Simulation summary

Crystal, Symmetry, System, Functional, Remark, Result
α-Al2O3, -, "F at the O position next to an O vacancy, in the lowest form on its migration path", HSE06, the pair may not be bound; a rival form or path lies close; not checked against measurements, "relaxation volume (charge +3, Fermi level at the valence band top) 6.7 Å³; relaxation volume (charge +3, Fermi level at the conduction band bottom) 31.4 Å³"
monoclinic Ga2O3, -, "Sn at the Ga position next to a Ga vacancy, in the lowest form on its migration path", r²SCAN, depends on the cell's size; not checked against measurements, "relaxation volume (charge -2, Fermi level at the valence band top) 7.8 Å³; relaxation volume (charge -2, Fermi level at the conduction band bottom) -6.6 Å³"
Nb, -, "interstitial H, in the lowest form on its migration path", RPBE, the same calculation in PBEsol missed its lab check, relaxation volume 3.2 Å³
fluorite CaF2, -, "interstitial As, in the lowest form on its migration path", r²SCAN, a rival form or path lies close; not checked against measurements, "relaxation volume (charge -1, Fermi level at the valence band top) 37.4 Å³; relaxation volume (charge -1, Fermi level at the conduction band bottom) 26.6 Å³"
OZn, -, "In at the Zn position, in its lowest form at each charge", DD-r2SCAN, not checked against measurements, "relaxation volume (charge +1, Fermi level at the valence band top) 8.4 Å³; relaxation volume (charge +1, Fermi level at the conduction band bottom) 10.9 Å³; slope of the formation energy with tensile biaxial strain in the (001) plane (charge +1, Fermi level at the valence band top) -110 meV/%; slope of the formation energy with tensile strain under uniaxial stress along [100] (charge +1, Fermi level at the valence band top) -30 meV/%"
alpha-quartz O2Si, -, "Pd at the Si position, in its lowest form at each charge", HSEsol, not checked against measurements, "relaxation volume (charge -1, Fermi level at the valence band top) 22.5 Å³; relaxation volume (charge -1, Fermi level at the conduction band bottom) 5.9 Å³"
Si, -, "Te–vacancy pair, in the lowest form on its migration path", PBEsol, the same calculation in r2SCAN missed its lab check, relaxation volume (charge 0) -8.9 Å³
GaInO4Zn, #10, "interstitial H, with its cations ordered, in its lowest form at each charge", HSE06, not checked against measurements, "relaxation volume (charge +1, Fermi level at the valence band top) 6.1 Å³; relaxation volume (charge +1, Fermi level at the conduction band bottom) 9.8 Å³; slope of the formation energy with tensile biaxial strain in the (001) plane (charge +1, Fermi level at the valence band top) 64 meV/%; slope of the formation energy with tensile strain under uniaxial stress along [100] (charge +1, Fermi level at the valence band top) 2 meV/%"
monoclinic ZrO2, P21/c, "Al on Zr's site, in its lowest form at each charge", HSE06, not checked against measurements, "relaxation volume (charge -1, Fermi level at the valence band top) -5.0 Å³; relaxation volume (charge -1, Fermi level at the conduction band bottom) -4.4 Å³; slope of the formation energy with tensile biaxial strain in the (001) plane (charge -1, Fermi level at the valence band top) 134 meV/%; slope of the formation energy with tensile strain under uniaxial stress along [100] (charge -1, Fermi level at the valence band top) 0 meV/%"
Al2Sc, #227, "native Al interstitial, Al-Sc dumbbell on Sc's site, oriented about ⟨1-11⟩", r²SCAN, -, relaxation volume (96-site supercell) 23.9 Å³
C16 Al2Cu, -, Zn at the Cu position, PBEsol, not checked against measurements, relaxation volume 4.2 Å³; slope of the formation energy with tensile biaxial strain in the (001) plane -34 meV/%; slope of the formation energy with tensile strain under uniaxial stress along [100] -11 meV/%
CZr, #225, "interstitial H, most stable site, H next to 1 C", r²SCAN, "rough, from a coarse k-mesh", relaxation volume 2.7 Å³